Simulation summary

1. SiMe2(NMe2)2 adsorbed on amorphous HfO2 with 6.7 F per nm², molecular adsorption, coverage 0.84 nm⁻²: r²SCAN+rVV10 (remark: one small patch, and a learned potential made the glass; the surface is metastable, as it has a lower form) shortest adsorbate–surface N–Hf distance 2.51 Å, largest change in Si-N bond length on adsorption 0.088 Å, largest change in C-N bond length on adsorption 0.052 Å, largest change in C-H bond length on adsorption -0.016 Å